DFT results

At the r²SCAN ΔSCF on r²SCAN+rVV10 geometries level, a C atom (in C14H17Ru; bonded to H and C, and to 2 Ir of the surface) of reacted Ru(EtCp)2 (split into C14H17Ru (on Ir) and H (on Ir)) on clean Ir(111) (coverage 0.98 × 10¹⁴ cm⁻²) (remark: not checked against measurements; other products may be lower) shows a C 1s BE shift from Ru(EtCp)2 vapor (reference atom: C bonded to H, 2 C and Ru, with heavy neighbors at 1.43, 1.43 and 2.18 Å), with the work function of the surface before adsorption added of -0.55 eV, an initial-state part of the C 1s shift (relative to C bonded to H, 2 C and Ru in gaseous Ru(EtCp)2, 1.43, 1.43 and 2.18 Å from its heavy neighbours, after adding the adsorbate-free surface's work function) of 2.30 eV and a final-state (screening) part of the C 1s shift (relative to C bonded to H, 2 C and Ru in gaseous Ru(EtCp)2, 1.43, 1.43 and 2.18 Å from its heavy neighbours, after adding the adsorbate-free surface's work function) of -2.85 eV.
According to RPBE on rescaled r²SCAN geometries, a free-standing 0.45 nm diameter [111] nanowire of RhSi (P213) (10 atoms per repeat, as Rh5Si5) (remark: this method missed its lab check on elements' work functions; partly reconstructed from the ideal cut) has a work function Φ of 4.35 eV.
According to ωB97M-V//ωB97X-D3(BJ), the reaction HCOF(g) → HCO(g) + F(g) (remark: not checked against measurements) has a bond strength (BDE, 0 K) of 5.16 eV.
According to CCSD(T)//ωB97X-D3(BJ), the gas-phase dissociative ionization e⁻ + IrOCl4 → IrOCl3 + Cl⁺ + 2 e⁻ (remark: not checked against measurements; some of this molecule's thresholds have a large triples correction) has a 0 K thermochemical threshold energy of 14.22 eV.
According to RPBE//r²SCAN+rVV10, the etch reaction LaF3(s) + iPrOH(g) → LaF2(OiPr)(g) + HF(g) of bulk solid phase of LaF<sub>3</sub> (P-3c1) (remark: only r2SCAN+rVV10 has a lab check's verdict) has an overall energy of reaction per atom etched of 3.05 eV.
According to ωB97M-V//r²SCAN+rVV10 with a CCSD(T) cluster correction, the etch step (*Si)2Si(OH)2 + HF(g) → (*Si)SiF(OH)2 + *SiH (HF breaking the Si-Si back bond; once the site has reacted with 1 H2O) on Si(111) with one H on each top Si atom (1.15 nm² supercell) (remark: not checked against measurements) has a pre-reaction adsorption energy, negative for a bound state of -0.45 eV and a reaction energy from the separated reactants to the product of -1.17 eV.
At the r²SCAN+rVV10 level, the etch step (*O)3SiF + COF2(g) → (*O)2SiF2 + *OCOF (COF2 breaking the Si-O back bond) on amorphous SiO<sub>2</sub> surface bearing 4.1 OH per square nanometer (at the Si atom initially bonded to one F (1.58 Å) and three O (1.60, 1.61, 1.63 Å), 1.63 Å bond cleaved, 1.45 nm² surface cell) (remark: one patch of a glass that a learned potential made; one site of one small amorphous model; the reference surface relaxed to a lower form; the surface is metastable, as it has a lower form; charges from the smooth valence density) shows a combined Bader charge at the saddle point of the atoms originally in the gas phase of -0.28 e and a total QTAIM charge of the gas-derived atoms with the reaction products adsorbed of -0.30 e.
According to r2SCAN, La-doped polar orthorhombic Hf<sub>0.5</sub>Zr<sub>0.5</sub>O<sub>2</sub> (Pca2₁) with La on 6.25% of cation sites and charge-compensating vacancies on 1.56% of O sites ((111) layer under equibiaxial strain of -2%, one Hf<sub>15</sub>Zr<sub>15</sub>La<sub>2</sub>O<sub>63</sub> special quasi-random cell, domain-wall-free switching through Pbcm with oxygen displaced across the cation layers) (remark: the same calculation in r2SCAN+rVV10 missed its lab check; real films switch at far lower fields) has an intrinsic coercive field from the maximum slope of the switching path, forward of 15.5 MV/cm and a homogeneous-switching coercive field from the path's steepest slope, backward of 15.5 MV/cm.
According to r²SCAN+rVV10, SiH3 adsorbed on bare RuAl(110) (coverage 1.00 per nm², intact) (remark: partly dissociated, with a bond stretched by over 18%; at best metastable, as a reacted form is lower in r2SCAN+rVV10) has a substrate deformation energy E<sub>def</sub>,sub of 0.39 eV, a deformation energy of the adsorbate of 0.79 eV, an interaction energy of the deformed adsorbate and surface of -4.26 eV, a nonlocal dispersion component of E<sub>ads</sub> of -0.22 eV, a change in zero-point vibrational energy on adsorption of 0.06 eV and a highest harmonic wavenumber of the adsorbate of 2135 cm⁻¹.
According to DLPNO-CCSD(T)/CBS//B3LYP-D4 plus ωB97M-V/SMD solvation, HCl + Si(OH)(OSiH<sub>3</sub>)<sub>3</sub> → SiH<sub>3</sub>(OH) + SiCl(OH)(OSiH<sub>3</sub>)<sub>2</sub> (in water) (un-ionized molecules at 1 M in pure water, without explicit solvation) (remark: checked against only a few measurements) has a reaction Gibbs energy Δ<sub>r</sub>G at 25 °C of 18.9 kJ mol⁻¹.
According to ωB97M-V//ωB97X-D3(BJ), the dissociation of rearranged VS<sub>2</sub>⁺ into VS and S⁺ in the gas phase (remark: not checked against measurements; unsure, as CCSD(T) disagrees; spin-contaminated) has a ΔE of dissociation at 0 K of 6.93 eV.
According to r²SCAN-D4//ωB97X-D3(BJ), dissociative electron capture by gaseous PO<sub>2</sub>F to give POF + O⁻ (remark: not checked against measurements) has a 0 K thermochemical threshold energy of 3.40 eV.
At the B3LYP-D4/C-PCM level, the intermediate in the aqueous cleavage of the Si-H bond of Si(OSiH3)3-H (a cluster model of silicon's native oxide) by water (helped by H3PO4) (3 further explicit waters, etchant at 1 mol/L, associative path; at this point: adduct) shows a length of the Si–H bond to the leaving group of 1.470 angstrom.
At the PBEsol on rescaled r²SCAN geometries level, a free-standing 0.43 nm diameter [100] nanowire of CuAl2 (I4/mcm) (6 atoms per repeat, as Al4Cu2) (remark: partly reconstructed from the ideal cut) shows a Fermi-level DOS per atom of 0.347 states/(eV atom).
According to LAK on r²SCAN geometries, the O atom (of those within 4 Å) whose 1s level changes most at an O vacancy (charge +2) in indium gallium oxide (amorphous, 3 In per 1 Ga) (remark: such values missed their lab check; a learned potential made the glass; some sites include a lasting rearrangement of the glass) has an absolute value of C_Q(¹⁷O), averaged over 16 sites of 3.44 MHz, a smallest absolute ¹⁷O NQCC (C_Q) of 16 oxygen sites of 1.68 MHz, a ¹⁷O NMR quadrupolar coupling magnitude abs(C_Q), highest of 16 sites of 5.55 MHz, a ¹⁷O C_Q magnitude std. dev. (1σ, 16 sites) of 1.26 MHz, an average absolute ¹⁷O quadrupole coupling constant C_Q for the 5 sites where O is bonded to 2 In and 1 Ga of 4.43 MHz and an average absolute ¹⁷O quadrupole coupling constant C_Q for the 4 sites where O is bonded to 3 In and 1 Ga of 2.19 MHz.
At the LAK + Boltzmann transport with a constant mean free path level, Y<sub>6</sub>Pt<sub>13</sub>Al<sub>4</sub> (Im-3m) (r²SCAN geometry) (remark: the same calculation in r2SCAN missed its lab check) shows a 295 K Hall concentration (unsigned, from the mean Hall coefficient) of 1.40 ×10²² cm⁻³ and a ratio of Hall mobility to mean free path (in nm) at 295 K of 1.53 cm2/V·s.
According to HISS, O on P's site in zinc-blende InP (F-43m) (net spin 0 μB at charge +1 and 1 μB at charge 0) (remark: such values missed their lab check) has an energy released on relaxing charge state +1 from the equilibrium geometry of charge state 0 to its own of 0.13 eV, a Huang–Rhys factor S for relaxation in charge state +1 from the geometry of charge state 0 of 5.6, an effective phonon energy ħΩ in charge state +1, along the +1/0 configuration coordinate of 21 meV, an energy released on relaxing charge state 0 from the equilibrium geometry of charge state +1 to its own of 0.13 eV, a Huang–Rhys factor S for relaxation in charge state 0 from the geometry of charge state +1 of 5.4 and an effective phonon energy ħΩ in charge state 0, along the +1/0 configuration coordinate of 22 meV.
At the r²SCAN on PBEsol geometries level, randomly distributed P_Rh substitutional defects in elemental rhodium (Fm-3m) (5.8 defects per 100 lattice sites) shows an approximate percentage of the projected density of states at E<sub>F</sub> on Rh atoms of 100 % and an approximate percentage of the projected density of states at E<sub>F</sub> on P atoms of 0.0 %.
At the PBEsol on HSE06 geometries level, Hf-site Mg in hafnium zirconate (Pc) (polar orthorhombic phase, Hf and Zr in alternate (001) planes, charge -1, spin 1/2, about C1 symmetry, nucleus: Mg with 6 O at 2.10 to 2.21 Å, part of the defect, 2.11 Å from the atom with the most spin) (remark: the isotropic part lacks core polarization) shows a ²⁵Mg Fermi contact term a<sub>iso</sub> of 2.53 MHz and an anisotropic ²⁵Mg hyperfine coupling constant b (A∥ = a + 2b) of -0.18 MHz.
At the RPBE level, diffusion of the Sc self-interstitial along the Σ11 (113)[1-10] symmetric tilt grain boundary in L12 Al3Sc (remark: not checked against measurements; the defect's lowest form includes an antisite, and might come apart) shows a defect segregation energy, E<sub>seg</sub>, from the Al<sub>3</sub>Sc bulk to the boundary (negative for attraction) of -1.89 eV.
According to LAK on r²SCAN geometries, a Ga atom (neighbours O at 1.78, 1.86, 1.90 and 1.91 Å; nearest metal Ga at 2.76 Å; 4.15 Å from the defect) at an O vacancy (charge +1; the missing O was bonded to 1 Ga and 3 Zn; nearest metals Zn at 1.9 Å, Zn at 1.9 Å, Ga at 2.0 Å, Zn at 2.1 Å and Zn at 3.7 Å) in gallium zinc oxide (amorphous, 1 Ga per 1 Zn) (remark: a learned potential made the glass; this form is never the stable one in HSE06) has a spin-up minus spin-down s-electron count in the atomic PAW sphere of 0.007 electrons, an α minus β p-electron population in the atom's PAW sphere of 0.007 electrons and a d component of the site-projected spin magnetisation (PAW sphere) of 0.001 electrons.
According to HSE06, an O vacancy near the interface of HfO<sub>2</sub> on SiO<sub>2</sub> on Si(001) (interface 1: SiO<sub>2</sub> on upper Si(001) face, distance into amorphous SiO<sub>2</sub>: 0.1 Å, nearest neighbors of site: 2 Si) (remark: one site in one model; one charge is only metastable; this method missed its lab check) has an E(0/-1) − E<sub>V</sub>, with E<sub>V</sub> of Si of 3.13 eV, an E<sub>CBM</sub>(Si) − ε(0/-1) of -2.00 eV, a Fermi level above the amorphous SiO<sub>2</sub> VBM at which charge states 0 and -1 have equal formation energy of 7.08 eV, a separation between the amorphous SiO<sub>2</sub> conduction-band edge and the 0/-1 trap level, E<sub>C</sub> − E<sub>t</sub> of 0.40 eV, a Fermi level above the amorphous HfO<sub>2</sub> VBM at which charge states 0 and -1 have equal formation energy of 6.32 eV and a separation between the amorphous HfO<sub>2</sub> conduction-band edge and the 0/-1 trap level, E<sub>C</sub> − E<sub>t</sub> of -0.77 eV.
According to r²SCAN+rVV10, a free-standing (0001) film of 10 cation layers cut from wurtzite (P63mc) AlN (2×2 cell, with 1 × (N³⁻ added on the positive face and N³⁻ taken off on the negative face) per 33 Å² cell) (remark: not checked against measurements) has an effective coordination number (ECN) in cation layer 7, counting from the positively polarised face of 4.0, an effective coordination number (ECN) in cation layer 8, counting from the positively polarised face of 4.0, an effective coordination number (ECN) in cation layer 9, counting from the positively polarised face of 4.0 and an effective coordination number (ECN) in cation layer 10, counting from the positively polarised face of 3.1.
According to r²SCAN ΔSCF, a Zn atom (with a share of the trapped electrons; neighbours O at 1.92, 2.00 and 2.18 Å; nearest metal Ga at 2.34 Å; 4.05 Å from the defect) at interstitial H (charge -1; as a hydroxyl; nearest metals Ga at 2.4 Å, In at 2.7 Å, In at 2.7 Å, In at 2.8 Å and In at 2.8 Å) in amorphous oxide with a metal composition of In:Ga:Zn = 2:1:1 (remark: not checked against measurements; a learned potential made the glass; metals trap two of the electrons, and in HSE06 such forms are almost never as stable as charge +1; without the cell's charged background, about 0.2 eV higher per unit of positive charge) has a Zn 2p XPS binding energy shift vs. the mean over Zn atoms in the defect-free film of -0.05 eV.
At the LAK + Landauer transport level, Ni at the [1-10]-tilt Σ3 (111) symmetric grain boundary in bcc Mo (substitutional at Mo site, 1.45 solute atoms/nm²) (remark: the same calculation in r2SCAN missed its lab check on pure metals' clean boundaries; may not be converged) shows a change in specific resistance relative to the clean grain boundary of 0.002 fΩ m², a resistance-area product of 0.806 fΩ m², a mean electron reflectance of 48.4 % and a Landauer–Büttiker conductance per unit area of 0.5998 ×10¹⁵ S/m².
According to rev-vdW-DF2, the reaction Ru(cyclo[CCHCHCHCH])(Cp)* → Ru(Cp)* + cyclo[CCHCHCHCH]* on Ru(0001) has a breaking Ru-C bond distance at the TS of 2.85 angstrom, an imaginary frequency of the transition state (magnitude, rigid slab) of 63 cm⁻¹, a transition-state net Bader charge of the adsorbate of -0.36 e and a zero-point energy correction to the forward activation energy of -0.04 eV.
At the LC-ωPBE-D3(BJ)/SMD//B3LYP-D4 with no outer waters level, the reaction [SiO<sub>2</sub>(OH)<sub>2</sub>]²⁻ + C<sub>3</sub>H<sub>6</sub>O<sub>3</sub> ⇌ [SiO(C<sub>3</sub>H<sub>4</sub>O<sub>3</sub>)(OH)<sub>2</sub>]²⁻ + H<sub>2</sub>O in aqueous solution (ligand, in any protonation state: L-lactate) (remark: not checked against measurements, and ωB97M-V/SMD's mean absolute error on binding constants is 8.1 log units) shows a log_10 K (25 °C) of 14.6.
At the r²SCAN+rVV10 level, wurtzite Al<sub>0.67</sub>Sc<sub>0.33</sub>N co-doped with Mg (4.17% of cation sites) and Si (4.17% of cation sites) (zero stress, one Al<sub>28</sub>Sc<sub>16</sub>Si<sub>2</sub>Mg<sub>2</sub>N<sub>48</sub> special quasirandom structure (SQS), single-domain) (remark: not checked against measurements) shows a stiffness coefficient C11 of 305 GPa, a stiffness coefficient C12 of 147 GPa, a stiffness coefficient C13 of 133 GPa, a stiffness coefficient C33 of 204 GPa and a stiffness coefficient C44 of 99 GPa.
According to ωB97M-V/SMD//B3LYP-D4, transition state 3 of the GeHF<sub>2</sub>-SiH<sub>3</sub> + HF<sub>2</sub>⁻ reaction in water (Ge–Si scission pathway, cluster model of SiGe) (3 further explicit waters, etchant at 1 mol/L, associative path; at this point: Ge-Si breaks and H transfer) has a Ge–Si(leaving group) Wiberg bond index of 0.19, a q<sub>IAO</sub>(central Ge) of 1.56 e and a net atomic charge of the leaving Si from IAO population analysis of -0.19 e.
According to LC-ωPBE-D3(BJ)/SMD//B3LYP-D4, the aqueous cleavage of the Si-O bond of SiF2-O in the ring SiF2O(SiH2O)3 (a cluster model of SiO2) by HF2⁻ (with 3 extra explicit water molecules and 1 M etchant, via an associative route) (remark: this method missed its lab check; in ωB97M-V/SMD it lies below a neighboring minimum, so is no barrier from that side) has a Gibbs free energy of TS3 (H transfer) relative to the separated reactants at 25 °C of -7.1 kJ mol⁻¹.
At the r2SCAN level, an O atom (neighbours In at 2.08 Å (which has 6 O), In at 2.13 Å (5 O), In at 2.14 Å (6 O), In at 2.55 Å (6 O); 2.46 Å from the defect) at interstitial H (charge -1; as H on metal; nearest metals In at 1.9 Å, In at 2.0 Å, Ga at 2.8 Å, Ga at 3.0 Å and In at 3.3 Å) in amorphous In-Ga-Zn oxide (In:Ga:Zn = 2:2:1) (remark: such values missed their lab check; a learned potential made the glass; usually not the lowest form at this charge) shows a C_Q(¹⁷O) of 2.88 MHz and a η<sub>Q</sub> of 0.21.
According to PBEsol on rescaled r²SCAN geometries, the V_Si–F complex in titanium disilicide (Cmcm) (most stable Si vacancy site, F with 3 Ti and 3 Si neighbors) (remark: not checked against measurements) has a binding energy of interstitial fluorine to the vacancy excluding ZPE (positive for attraction) of 2.50 eV and an E<sub>b</sub>(F–vacancy) for interstitial F (positive = bound, incl. r²SCAN ZPE) of 2.51 eV.